First-principles data

| Crystal | Theory | Remark | Result |
|---|---|---|---|
| a-Zr21.4Al6.9Si6.2O65.5 | r2SCAN+rVV10 | a learned potential made the glass | density 4.508 g/cm³; Young's modulus 119 GPa; mean coordination of the cations 5.57; mean bond length 2.011 Å; formation energy -3.43 eV/atom |
| a-In21.4Sn13.3Si2.2O63.1 | DFT (r2SCAN) | a learned potential made the glass | static dielectric constant 15.0 |